Calculated properties

We ran PBEsol on r2SCAN geometries on an Na atom occupying an Mo site in amorphous Mo2C (site-averaged) (remark: not checked against measurements; a learned potential made the glass; only 1 site gave a value; sites were chosen for an easy hop of the host's atom) and found that its solute–vacancy binding energy for an adjacent Mo vacancy (positive = attraction) is 0.35 eV, its migration energy for exchange with a neighbouring Mo vacancy is 0.15 eV and its vacancy-hop activation energy relative to Mo self-diffusion (migration barrier difference minus binding energy) is -0.90 eV.